When As2Se3 (amorphous) is measured, the optical gap is 1.73 eV (300 K, bulk glass).
Task: estimate the SOGGA result for As2Se3 in C2/m.
Answer: calculated maximum gap around the Fermi energy 0.531 eV and calculated energy gap between occupied and unoccupied states 0.531 eV

Q: What does MS1 give for CuGaSe₃Zn in Cm, No. 8?
A: The calculated Eg is 0.26 eV.

Q: What does PET-OMAD-S (machine-learned potential) give for PdTiZr in P4/nmm, No. 129 (remark: doubtful: it relaxed to a cell whose proportions differ from the given one's by over 8%)?
A: The GH is 46.31 GPa, the Young's modulus (Voigt–Reuss–Hill average) is 123.9 GPa, the C11 is 179.3 GPa, the C12 is 83.05 GPa, the C13 is 110.6 GPa and the C33 is 182.0 GPa.

Task: estimate the vdW-DF3-opt2 result for the (110) surface of Hf2NbGe in P4/mmm (4.9 Å film).
Answer: electronic DOS in a window of about ±0.2 eV centered on the Fermi energy 1.441 states/eV per atom

Q: What does DFT-PBEsol give for a HgKSe(001) slab in C2/m, No. 12 (thickness t = 21.7 Å)?
A: The surface energy γ is 0.15 J/m².

Q: What does DFT-r2SCAN give for Al on the Sn site in Au₈Sn in I4/mmm, No. 139 (substituted fraction x = 1/8)?
A: The energy of substitution is -0.82 eV.

Q: What does DFT-r2SCAN give for an ordered Fe₂Ga₀.₅Al₂.₅(110) slab in P4/mmm, No. 123 (thickness t = 4.1 Å)?
A: The electron work function is 4.43 eV.

Q: What does HSEsol give for In substituting for Pb (site 3 of 3) in Pb3TiSn2O9 in P3m1 (1 in 6) (remark: doubtful: the moment doesn't fit the electron count, so bands are partly filled on this k-mesh)?
A: The calculated maximum gap around the Fermi energy is 0.606 eV, the calculated energy gap between occupied and unoccupied states is 0.000 eV, the net magnetic moment of the simulation cell (spin only) is 0.778 μB and the max. atomic spin moment ms is 0.381 μB.

Q: What does DFT (LDA) give for Sc6Ge2PTe3 in C2/m?
A: The electronic DOS in a window of about ±0.4 eV centered on the Fermi energy is 0.303 states/eV per atom.

Task: estimate the HSE12s result for an ordered In₀.₄Ga₀.₄Al₀.₂Sb(100) slab in I-4m2, No. 119 (thickness t = 8.9 Å) (remark: doubtful: it includes the strain energy of another functional's geometry).
Answer: surface energy γ 0.51 J/m²

Q: What does AM05 give for a CuGaMn(11-20) slab in P-6m2, No. 187 (thickness t = 4.1 Å)?
A: The electronic DOS in a window of about ±0.2 eV centered on the Fermi energy is 0.845 states/eV per atom, the degree of spin polarisation around EF is -52.67 % and the max. atomic spin moment ms is 3.293 μB.

Task: estimate the HSE06+D3(BJ) result for TaTe₆Zr₂ in C2/m, No. 12.
Answer: volume 27.3 Å³/atom

Task: estimate the DFT-r2SCAN result for a neutral Al vacancy (site 2 of 3) in In3GaAl3N7 in R3m (42-atom cell).
Answer: average outward movement of the atoms coordinating the defect site 0.418 Å and maximum atomic displacement in the host lattice 0.478 Å

Task: estimate the DFT-HSE06 result for a GaNiPdSc(110) slab in F-43m, No. 216 (thickness t = 8.7 Å) (remark: doubtful: it includes the strain energy of another functional's geometry).
Answer: surface energy γ 1.30 J/m²

Task: estimate the DFT-HSE06 result for Sb on the Sn site in HfK₂Se₄Sn in P2/m, No. 10 (substituted fraction x = 1/4).
Answer: calculated maximum gap around the Fermi energy 0.780 eV and calculated energy gap between occupied and unoccupied states 0.000 eV

Q: What does DFT-r2SCAN give for Cd on the Mg site in ordered MgIn₄.₅Ga₀.₅ in P4/mmm, No. 123 (substituted fraction x = 1/4)?
A: The cell length a is 4.592 Å, the c-axis lattice parameter is 13.90 Å, the mean distance between the dopant and its 12 nearest neighbours is 3.263 Å and the atomic volume change ΔΩ/Ω0 is 0.634 %.

Task: estimate the DFT-r2SCAN result for Sb substituting for Te in Ba2OTe in P4/nmm (12.5% Sb).
Answer: net magnetic moment of the simulation cell (spin only) 0.999 μB and max. atomic spin moment ms 0.284 μB

Q: What does DFT-PBEsol give for Ge on the Sn site in gadolinium stannate (Gd₂Sn₂O₇) in Fd-3m, No. 227 (substituted fraction x = 1/8)?
A: The cell length a is 10.40 Å, the mean distance between the dopant and its 6 nearest neighbours is 1.929 Å and the atomic volume change ΔΩ/Ω0 is -1.613 %.

Task: estimate the DFT-PBEsol result for a Co₃Pt(100) slab in I4/mmm, No. 139 (thickness t = 3.6 Å).
Answer: electron work function 4.99 eV

Q: What does DFT-r2SCAN give for a neutral O interstitial in Cu5ZnO8 in F-43m (28-atom cell)?
A: The electronic DOS in a window of about ±0.4 eV centered on the Fermi energy is 0.373 states/eV per atom, the degree of spin polarisation around EF is 18.97 %, the net magnetic moment of the simulation cell (spin only) is 14.22 μB and the max. atomic spin moment ms is 0.966 μB.

Q: What does rev-vdW-DF2 give for a BiCuYb(10-10) slab in P6₃mc, No. 186 (thickness t = 15.9 Å) (remark: doubtful: it includes the strain energy of another functional's geometry)?
A: The surface energy γ is 1.11 J/m².

Task: estimate the DFT-HSE06 result for the (001) face of cadmium(II) selenide (CdSe) in P4₂/mnm, No. 136 (thickness t = 6.5 Å).
Answer: avg. NN distance rNN 2.598 Å, distance between the top and bottom atomic planes of the slab 4.657 Å and closest atom–atom distance 2.584 Å

Q: What does DFT-PBEsol give for an Al₃La₂MgPt₂(010) slab in Cm, No. 8 (thickness t = 6.5 Å)?
A: The surface energy γ is 1.34 J/m².

Task: estimate the SevenNet-l3i5 (machine-learned potential) result for an Al₂CoRh(110) slab in Fm-3m, No. 225 (thickness t = 4.1 Å).
Answer: surface energy γ 1.72 J/m²